Calculated properties

At the r2SCAN+rVV10 on rescaled r2SCAN geometries level, Clᵢ in RuO₂ (space group P4₂/mnm) (minimum-energy configuration, Cl_O plus kicked-out O, Cl coordination 3 Ru + 8 O, off-lattice host O, Cl₂(g) as the Cl reservoir) (remark: not checked against measurements; run without spin, though r2SCAN would give the crystal moments) shows an energy of solution ΔE_sol (ZPE not included) of 5.01 eV and a heat of solution with the ZPE correction calculated in r2SCAN of 5.06 eV.
According to PBEsol on r2SCAN geometries, La_Cu in Cu (space group Fm-3m) (remark: not checked against measurements) has a La defect formation energy (reference: elemental bulk La) of 2.05 eV.
According to RPBE on r2SCAN geometries, interstitial vanadium in WN (space group Pm-3m) (remark: not checked against measurements) has a V defect formation energy (reference: elemental bulk V) of -1.26 eV.
At the PBEsol on rescaled RPBE geometries level, one bromine atom captured by a single vacancy in Ni (space group Fm-3m) (FM, Br coordinated by 12 Ni, including the vacancy formation energy, relative to Br₂ gas) (remark: not checked against measurements) shows an energy of solution ΔE_sol (ZPE not included) of 2.14 eV and a dissolution energy with RPBE zero-point correction of 2.15 eV.
According to PBEsol on r2SCAN geometries, In_Al in Ti₂AlC (space group P6₃/mmc) (remark: not checked against measurements) has an In impurity formation energy, referenced to bulk In and bulk Al of 0.06 eV.
According to r2SCAN, Fe_Ti in Ti₃SiC₂ (space group P6₃/mmc) (lowest-energy inequivalent site) (remark: not checked against measurements) has a Fe impurity formation energy, referenced to bulk Fe and bulk Ti of 2.67 eV.
According to RPBE on r2SCAN geometries, Ir_Al in AuAl₂ (space group Fm-3m) (chemical-potential range limited by precipitation of the pure elements or by vacancies forming spontaneously, without other compounds as competing phases) (remark: not checked against measurements) has an Ir impurity formation energy in the Au-rich limit, referenced to bulk Ir of 0.83 eV and an Ir impurity formation energy in the Al-rich limit, referenced to bulk Ir of 1.45 eV.
According to RPBE on r2SCAN geometries, Ta_Mo in Mo₃Si (space group Pm-3n) (remark: not checked against measurements) has a Ta impurity formation energy, referenced to bulk Ta and bulk Mo of -0.18 eV.
According to PBEsol on r2SCAN geometries, Irᵢ in TiSi₂ (space group Fddd) (remark: not checked against measurements) has an Ir defect formation energy (reference: elemental bulk Ir) of 2.00 eV.
According to RPBE on r2SCAN geometries, Os_Nb in Nb₄N₃ (space group I4/mmm) (lowest-energy inequivalent site) (remark: not checked against measurements) has an Os impurity formation energy, referenced to bulk Os and bulk Nb of 2.89 eV.
According to r2SCAN, an extra Al atom in amorphous GeSe2 (charge +1, Fermi level at mid-gap, mean over cells' lowest sites) (remark: not checked against measurements; a learned potential made the glass; the guest binds to a flaw of the glass in some cells) has a formation energy in the Al-rich limit (bulk Al reference) of -1.68 eV and a solution energy (atomic Al reference) of -5.26 eV.
At the PBEsol on r2SCAN geometries level, Pt on V's site in VN (space group P-6m2) (remark: not checked against measurements) shows a Pt impurity formation energy, referenced to bulk Pt and bulk V of 6.08 eV.
According to PBEsol on r2SCAN geometries, a vanadium substitutional on zirconium in ZrB₂ (space group P6/mmm) (chemical-potential range limited by precipitation of the pure elements or by vacancies forming spontaneously, without other compounds as competing phases) (remark: not checked against measurements; may not be converged with the cell's size) has a V impurity formation energy in the Zr-rich limit, referenced to bulk V of 1.90 eV and a V impurity formation energy in the B-rich limit, referenced to bulk V of -1.34 eV.
According to RPBE on r2SCAN geometries, Bi_Ni in NiSi (space group Pnma) (chemical-potential range limited by precipitation of the pure elements or by vacancies forming spontaneously, without other compounds as competing phases) (remark: not checked against measurements) has a Bi impurity formation energy in the Ni-rich limit, referenced to bulk Bi of 5.96 eV and a Bi impurity formation energy in the Si-rich limit, referenced to bulk Bi of 5.03 eV.
According to RPBE on r2SCAN geometries, an additional potassium atom in the amorphous TaB₂ matrix (largest-void insertion with ionic relaxation, mean of the per-site values) (remark: not checked against measurements; a learned potential made the glass) has a formation energy in the K-rich limit (bulk K reference) of 5.44 eV.
At the PBEsol on r2SCAN geometries level, Hf on Al's site in NbAl3 (space group I4/mmm) (the lowest of the inequivalent sites, rich limits set by the pure elements or spontaneous vacancies, ignoring other compounds) (remark: not checked against measurements) shows a Hf impurity formation energy in the Nb-rich limit, referenced to bulk Hf of 0.28 eV and a Hf impurity formation energy in the Al-rich limit, referenced to bulk Hf of 0.85 eV.